First-principles data

With DD-PBE0 on HSE06 geometries, we obtain for the H interstitial adjacent to substitutional F on the O site in disilicon dinitride oxide (Cmc21, No. 36) (charge -1, spin 1/2, about Cs symmetry, nucleus: O with 2 Si at 1.62 Å, 3.32 Å from the atom with the most spin) (remark: this charge is never the stable one) an isotropic hyperfine parameter a for ¹⁷O of -5.79 MHz, a uniaxial hyperfine constant b of the oxygen-17 nucleus (A∥ = a + 2b) of -1.88 MHz, a ¹⁷O quadrupolar coupling constant C_Q of -5.28 MHz and a Voronoi spin population of the atom of 0.027 electrons.
With HISS, we obtain for F occupying the oxygen site in amorphous 1:1:4 In-Ga-Zn oxide (at an O site originally bonded to Ga at 1.82 Å, Zn at 1.89 Å, Zn at 1.92 Å) (remark: a learned potential made the glass; not checked against measurements; one site in one model) a V_O filling energy per ½F2 (charge 0 vacant, +1 occupied, ε_F at the CBM, negative if energy is released) of -4.48 eV and a V_O filling energy per ½F2 (charge +2 vacant, +1 occupied, ε_F at the CBM, negative if energy is released) of -5.92 eV.
With r²SCAN-D4//ωB97X-D3(BJ), we obtain for the gas-phase bond fission of WCl2Br3 yielding WClBr3 + Cl (remark: not checked against measurements) a BDE at 0 K of 2.84 eV.
Calculations on an adlayer of CN on Sc/Si-terminated ScSi(010) (axes c < a < b) (1.16 nm² cell) with rev-vdW-DF2 (remark: not checked against measurements; the surface itself rearranges; may be far too high, as forms that rebuild the surface were set aside) yield an integral formation energy per adsorbate at 8.6 nm⁻² coverage, vs. CH4(g), NH3(g) and H2(g) of 2.09 eV, an integral formation energy per adsorbate at 9.5 nm⁻² coverage, vs. CH4(g), NH3(g) and H2(g) of 2.22 eV and an integral formation energy per adsorbate at 10.3 nm⁻² coverage, vs. CH4(g), NH3(g) and H2(g) of 2.46 eV.
With HSE06 on r²SCAN geometries, we obtain for a Ga atom (bonded to 4 O; 3.02 Å from the defect) at an O vacancy (charge 0; the missing O was bonded to 1 In, 1 Ga and 2 Zn; nearest metals In at 1.4 Å, Zn at 1.8 Å, Zn at 2.6 Å, Ga at 3.0 Å and Ga at 3.6 Å) in amorphous In-Ga-Zn oxide (In:Ga:Zn = 3:1:2) (remark: such values missed their lab check; a learned potential made the glass) a ⁷¹Ga C_Q of -18.5 MHz.
Calculations on Ta(CH3)Cl4* → TaCl4* + CH3* on Al-terminated Al3Ta(110) with harmonic transition-state theory on optB88-vdW//rev-vdW-DF2 (remark: the same calculation in rev-vdW-DF2 missed its lab check on barriers) yield a log10(k_1/s⁻¹), forward step, T = 200 °C of 7.4, a log10(k_1/s⁻¹), forward step, T = 300 °C of 8.1 and a log10(k_1/s⁻¹), forward step, T = 400 °C of 8.6.
Calculations on vacancy-mediated Co diffusion in tantalum monocarbide (Fm-3m, No. 225) (on Ta's site, paired with a vacancy of Ta) with HSE06 on r²SCAN geometries (remark: not checked against measurements; a hybrid on so coarse a k-mesh is unreliable in a metal; activation energies built on it missed their lab check) yield a 3D migration barrier of 4.50 eV.
Calculations on an In atom (bonded to 5 O; to 6 O without the defect; 3.72 Å from the defect) at an O vacancy (charge +2; the missing O was bonded to 4 In; nearest metals In at 2.0 Å, In at 2.2 Å, In at 2.5 Å, Ga at 3.2 Å and In at 3.5 Å) in amorphous In-Ga oxide (In:Ga = 1:2) with r²SCAN (remark: not checked against measurements; a learned potential made the glass; includes a lasting rearrangement of the glass; without the cell's charged background, about 0.2 eV higher per unit of positive charge; with the core hole its sign may differ) yield an initial-state In 1s binding energy relative to the average for indium in the defect-free film of 0.26 eV and an In 1s binding energy shift in the initial-state approximation, relative to the same atom without the defect of -0.04 eV.